{"formula": "BaInAlGe2", "sg": "No. 156", "xc": "r2SCAN", "softest optical mode frequency at q = 0 (negative if unstable) [cm^-1]": 53.20}
{"formula": "In6GaP3As4", "sg": "No. 160", "xc": "r2SCAN", "softest optical mode frequency at q = 0 (negative if unstable) [cm^-1]": 28.23}
{"formula": "InGa2AlAs4", "sg": "Pmm2", "case": "+0.8% biaxial strain in the (001) plane", "xc": "PET-OMAD-S (machine-learned potential)", "softest optical mode frequency at q = 0 (negative if unstable) [cm^-1]": 49.65}
{"formula": "AgCNS", "sg": "No. 160", "case": "+1% uniaxial deformation along [1-100]", "xc": "r2SCAN", "softest optical mode frequency at q = 0 (negative if unstable) [cm^-1]": 50.85, "ε∞ (isotropic average)": 3.355, "direction-averaged n(0)": 1.832}
{"formula": "montroydite (HgO)", "sg": "Pnma", "case": "+1.12% shear strain between [100] and [001]", "xc": "HSE06+D3", "softest optical mode frequency at q = 0 (negative if unstable) [cm^-1]": 36.66}
{"formula": "CsHO", "sg": "Cmc21", "xc": "HSE06", "softest optical mode frequency at q = 0 (negative if unstable) [cm^-1]": 42.72}
{"formula": "CoIn2", "sg": "I4/mcm", "xc": "SevenNet-0 (machine-learned potential)", "softest optical mode frequency at q = 0 (negative if unstable) [cm^-1]": 44.42}
{"formula": "YRu2AlSi", "sg": "No. 107", "xc": "PBEsol", "softest optical mode frequency at q = 0 (negative if unstable) [cm^-1]": 103.8}
{"formula": "ZrNi2Si2", "sg": "No. 139", "xc": "PET-OMat-S (machine-learned potential)", "softest optical mode frequency at q = 0 (negative if unstable) [cm^-1]": 162.5}
{"formula": "rhombohedral BS", "xc": "rev-vdW-DF2", "softest optical mode frequency at q = 0 (negative if unstable) [cm^-1]": 203.4, "average lattice thermal conductivity at 300 K [W/m-K]": 134.8, "phonon thermal conductivity κph in the plane normal to c at 300 K [W/m-K]": 199.2, "c-axis lattice thermal conductivity at 300 K [W/m-K]": 6.077, "isotopically pure lattice thermal conductivity κ_pure at 300 K, averaged over x, y and z [W/m-K]": 149.4}
{"formula": "ordered AlP0.8As0.2", "sg": "No. 44", "case": "at a pressure of 2 GPa", "xc": "r2SCAN", "softest optical mode frequency at q = 0 (negative if unstable) [cm^-1]": 94.68, "average lattice thermal conductivity at 300 K [W/m-K]": 51.03, "isotopically pure lattice thermal conductivity κ_pure at 300 K, averaged over x, y and z [W/m-K]": 51.03}
{"formula": "In2GaBSb2As2", "sg": "Pmm2", "xc": "PET-OMAD-S (machine-learned potential)", "softest optical mode frequency at q = 0 (negative if unstable) [cm^-1]": 45.11}